First-principles data

With DFT-PBEsol, we obtain for arsenic incorporated on the sulfur sublattice (AsS) (next to 1 Mo and 2 Nb) in a sheet of MoNbS₂Se₂ (site fraction 1/12) (remark: doubtful) an electron work function of 5.47 eV.
Calculations on the intermetallic Pt₈In(001) surface (I4/mmm) (film thickness 3.9 Å) with DFT-PBEsol yield an electron work function of 5.54 eV.
Calculations on the (100) surface plane of ruthenium iridium oxide RuIrO₄ (I4₁md) (film thickness 9.5 Å) with DFT (r2SCAN) yield an electron work function of 5.77 eV.
Calculations on the (100) surface of NaPdTl2F6 (I4/mmm) (11.9 Å film) with r2SCAN+SOC yield an electron work function of 5.54 eV.
With hybrid DFT (HSE06), we obtain for the (10-10) surface of Sr2RuGa3 (P63/mmc) (5.0 Å film) (remark: doubtful) an electron work function of 2.27 eV.
With BEEF-vdW, we obtain for the (001) surface of LaZnGa3 (P21/m) (22.8 Å film) an electron work function of 4.56 eV.
With HISS, we obtain for the (010) surface of NbW2Mo (Immm) (4.5 Å film) an electron work function of 4.57 eV.
Calculations on the (110) surface of TiNbO4 (I41md) (7.1 Å film) with DFT (LDA) yield an electron work function of 4.74 eV.
Calculations on the (10-10) surface plane of ruthenium zinc silicide RuZn₂Si (P6₃/mmc) (film thickness 3.4 Å) with DFT-PBEsol yield an electron work function of 3.93 eV.
With DFT-PBEsol, we obtain for the Pd₂AsSe(001) surface (P2₁/c) (film thickness 8.5 Å) an electron work function of 5.00 eV.
Calculations on a two-dimensional (2D) nanosheet of manganese tin selenide MnSnSe₄ (P2/m) (1L) with DFT (r2SCAN) (remark: doubtful) yield an electron work function of 5.88 eV.
Calculations on the intermetallic BaCuZn₂(11-20) surface (R-3m) (film thickness 4.3 Å) with hybrid DFT (HSE06) yield an electron work function of 2.70 eV.
Calculations on the intermetallic AgInSn₂(110) surface (P4/mmm) (film thickness 7.0 Å) with r2SCAN+SOC yield an electron work function of 4.31 eV.
Calculations on the intermetallic YCuPb(10-10) surface (P6₃mc) (film thickness 7.9 Å) with HSE03 yield an electron work function of 4.34 eV.
Calculations on the intermetallic Co₂Pt(100) surface (C2/m) (film thickness 3.9 Å) with HSEsol yield an electron work function of 4.47 eV.
With DFT-PBEsol, we obtain for the (100) surface plane of lanthanum nickel silicide La₂Ni₃Si₂ (C2/m) (film thickness 9.5 Å) an electron work function of 2.51 eV.
With hybrid DFT (HSE06), we obtain for a slab model of the (100) surface of intermetallic Hf₅In₂ (film thickness ~13 Å, {211}-oriented with respect to the parent cubic axes, Sc in place of the outermost Hf) an electron work function of 3.29 eV.
With r2SCAN+D3(BJ)-ATM, we obtain for the intermetallic CaCuSn(100) surface (P4/nmm) (film thickness 8.9 Å) an electron work function of 3.74 eV.
With HISS+SOC, we obtain for the intermetallic V₂MoFe(110) surface (Fm-3m) (film thickness 8.3 Å) an electron work function of 4.90 eV.
Calculations on the La₃Sb₂S(10-10) surface (P-3m1) (film thickness 15.3 Å) with BEEF-vdW yield an electron work function of 3.33 eV.
With rev-vdW-DF2, we obtain for the intermetallic MgGa(11-20) surface (P-6m2) (film thickness 6.3 Å) an electron work function of 3.54 eV.
Calculations on a slab model of the (11-20) surface of intermetallic ZrAuGa (thickness ~9 Å, Ag replacing the outermost Au atoms) with HSEsol yield an electron work function of 4.48 eV.
With HSEsol, we obtain for a slab model of the (11-20) surface of intermetallic PtAg₃ (film thickness ~8 Å, {110}-oriented with respect to the parent cubic axes, Au in place of the outermost Ag) an electron work function of 4.89 eV.
Calculations on the intermetallic Pd₂CuAl(100) surface (I4/mmm) (film thickness 6.0 Å) with vdW-DF2 yield an electron work function of 4.64 eV.
With hybrid DFT (HSE06), we obtain for the (11-20) surface plane of titanium aluminum tin carbide Ti₄AlSnC₂ (P-6m2) (film thickness 7.7 Å) an electron work function of 3.43 eV.
Calculations on the (11-20) surface plane of hafnium telluride HfTe (P-6m2) (film thickness 5.5 Å) with HSEsol yield an electron work function of 3.74 eV.
Calculations on the (11-20) surface of YNi2Ga (P63/mmc) (10.2 Å film) with DFT-PBEsol yield an electron work function of 4.07 eV.
Calculations on the (001) surface plane of zirconium germanide ZrGe₃ (Cmcm) (film thickness 7.6 Å) with HLE16 yield an electron work function of 4.95 eV.
With DFT (r2SCAN), we obtain for a slab model of the (10-11) surface of intermetallic AuAg₄ (approx. thickness: 10 Å, orientation: {733} (parent cubic basis)) an electron work function of 4.30 eV.
Calculations on the Ti₄SiC₂S(11-20) surface (P-6m2) (film thickness 4.6 Å) with r2SCAN+D3(BJ)-ATM yield an electron work function of 3.65 eV.
Calculations on a (001) film of ZrAg4 (about 14 Å thick ({110} on the underlying cubic axes)) with hybrid DFT (HSE06) yield an electron work function of 3.38 eV.
With hybrid DFT (HSE06), we obtain for the intermetallic Ba₂LaRh(100) surface (P4/nmm) (film thickness 10.2 Å) an electron work function of 2.36 eV.